Calculated properties

When La1 Si1 Zn1 (P63/mmc) is calculated with HSE12s, the calculated band gap is 0.0 eV.
We ran HSE on Rb2Li2MgZnSe4 (C222) and found that its calculated band gap is 3.2 eV.